Calculated properties

formula & system & theory & remark & thermodynamic threshold energy at 0 K [eV] \\
\hline
gas-phase dissociative electron attachment e⁻ + CuCp(OH) → Cu(OH) + Cp⁻ & - & r2SCAN-D4//ωB97X-D3(BJ) & not checked against measurements; the double hybrid and the other functionals disagree & 0.80 \\
gas-phase ion-pair formation e⁻ + Sn(OH)(dmamp) → Sn(OH)⁻ + dmamp⁺ (rearranged) + e⁻ & dmamp: 1-dimethylamino-2-methyl-2-propoxo & B2GP-PLYP-D3(BJ)//ωB97X-D3(BJ) & not checked against measurements & 8.15 \\
Cl-loss channel forming SiCl2(OCH2CF3)⁻ in DEA to gaseous SiCl3(OCH2CF3) & - & ωB97M-V//ωB97X-D3(BJ) & not checked against measurements & 1.77 \\
gas-phase dissociative electron attachment e⁻ + MoMeF2 → MoF2⁻ + CH3 & - & CCSD(T)//ωB97X-D3(BJ) & not checked against measurements; a ground state's spin is unsure & 1.18 \\
appearance of Br⁺ from gaseous FeOBr2 under electron impact (co-products: FeOBr + 2 e⁻) & - & PBE0-D3(BJ)//ωB97X-D3(BJ) & not checked against measurements; the double hybrid and the other functionals disagree & 13.54 \\
appearance of H⁺ from gaseous ScH2(OH) under electron impact (co-products: ScH(OH) + 2 e⁻) & - & ωB97M-V//ωB97X-D3(BJ) & not checked against measurements & 16.54 \\
the gas-phase dissociative ionization e⁻ + AlMe2(OiPr) → AlMe(OiPr) + CH3⁺ + 2 e⁻ & - & ωB97M-V//ωB97X-D3(BJ) & not checked against measurements & 13.37 \\
gas-phase dissociative ionization e⁻ + ZnMe(dmp) → Zn(dmp)⁺ + CH3 + 2 e⁻ & dmp: 3-dimethylaminopropyl & B2GP-PLYP-D3(BJ)//ωB97X-D3(BJ) & not checked against measurements & 8.70 \\